Simulation summary

We ran r2SCAN meta-GGA on Cu on the Mg site (Cu_Mg) in tetragonal Mg2Cd3S4Te [I-4m2] (x_Cu = 10%) and found that its M_tot per cell is 1 μB and its largest on-site spin moment is 0.328 μB.